First-principles data

crystal	space group	functional	remark	result
C₅H₈LiNO₄	P1	r²SCAN and r²SCAN+rVV10	signs depend on the cell's orientation	electronic contribution to the electro-optic coefficient r22 0.68 pm/V; electronic contribution to the electro-optic coefficient r32 0.01 pm/V; electronic contribution to the electro-optic coefficient r31 -0.06 pm/V; electronic contribution to the electro-optic coefficient r63 0.24 pm/V; electronic contribution to the electro-optic coefficient r11 0.07 pm/V; electronic contribution to the electro-optic coefficient r21 0.28 pm/V
La4O4S3	Amm2	r2SCAN	signs depend on the cell's orientation	electronic contribution to the electro-optic coefficient r13 0.71 pm/V; electronic contribution to the electro-optic coefficient r33 0.46 pm/V; electronic contribution to the electro-optic coefficient r51 0.98 pm/V; electronic contribution to the electro-optic coefficient r23 -0.06 pm/V; electronic contribution to the electro-optic coefficient r42 -0.06 pm/V
CdBeO$_2$	I$\bar{4}$2d	r2SCAN	signs depend on the cell's orientation	electronic contribution to the electro-optic coefficient r63 0.89 pm/V; electronic contribution to the electro-optic coefficient r41 0.90 pm/V
Ba$_3$Sc$_2$TeO$_9$	P6$_3$mc	r2SCAN	signs depend on the cell's orientation	electronic contribution to the electro-optic coefficient r13 0.16 pm/V; electronic contribution to the electro-optic coefficient r51 0.16 pm/V; electronic contribution to the electro-optic coefficient r33 0.09 pm/V
chalcopyrite ZnSiAs$_2$	-	r2SCAN	signs depend on the cell's orientation	electronic contribution to the electro-optic coefficient r63 -3.00 pm/V; electronic contribution to the electro-optic coefficient r41 -2.95 pm/V
Ca$_3$La$_3$(BO$_3$)$_5$	P6$_3$mc	r2SCAN	signs depend on the cell's orientation	electronic contribution to the electro-optic coefficient r13 0.13 pm/V; electronic contribution to the electro-optic coefficient r33 -0.58 pm/V; electronic contribution to the electro-optic coefficient r51 0.13 pm/V
YCu$_2$ScO$_2$Se$_2$	P4mm	r2SCAN	signs depend on the cell's orientation	electronic contribution to the electro-optic coefficient r51 1.77 pm/V; electronic contribution to the electro-optic coefficient r13 1.54 pm/V; electronic contribution to the electro-optic coefficient r33 0.14 pm/V
Y$_{11}$Nb$_3$O$_{24}$	P1	r2SCAN	signs depend on the cell's orientation	electronic contribution to the electro-optic coefficient r33 0.14 pm/V; electronic contribution to the electro-optic coefficient r43 0.11 pm/V; electronic contribution to the electro-optic coefficient r32 0.11 pm/V; electronic contribution to the electro-optic coefficient r41 0.00 pm/V; electronic contribution to the electro-optic coefficient r11 -0.09 pm/V; electronic contribution to the electro-optic coefficient r22 -0.08 pm/V
SrAg2SiSe2S2	C2	r2SCAN	signs depend on the cell's orientation	electronic contribution to the electro-optic coefficient r43 -0.33 pm/V; electronic contribution to the electro-optic coefficient r32 -0.35 pm/V; electronic contribution to the electro-optic coefficient r12 0.67 pm/V; electronic contribution to the electro-optic coefficient r61 0.56 pm/V; electronic contribution to the electro-optic coefficient r41 0.20 pm/V; electronic contribution to the electro-optic coefficient r63 0.16 pm/V
kalsilite (KAlSiO4)	P63	r2SCAN	signs depend on the cell's orientation	electronic contribution to the electro-optic coefficient r33 -0.25 pm/V; electronic contribution to the electro-optic coefficient r41 0.00 pm/V; electronic contribution to the electro-optic coefficient r13 0.15 pm/V; electronic contribution to the electro-optic coefficient r51 0.15 pm/V
W$_3$Se$_2$S$_4$	P3m1	r²SCAN and r²SCAN+rVV10	signs depend on the cell's orientation	electronic contribution to the electro-optic coefficient r33 0.64 pm/V; electronic contribution to the electro-optic coefficient r51 -0.17 pm/V; electronic contribution to the electro-optic coefficient r22 0.07 pm/V; electronic contribution to the electro-optic coefficient r13 -0.06 pm/V
AgInSiS$_4$	I$\bar{4}$	r2SCAN	signs depend on the cell's orientation	electronic contribution to the electro-optic coefficient r41 2.00 pm/V; electronic contribution to the electro-optic coefficient r63 1.98 pm/V; electronic contribution to the electro-optic coefficient r13 -3.30 pm/V; electronic contribution to the electro-optic coefficient r51 -3.33 pm/V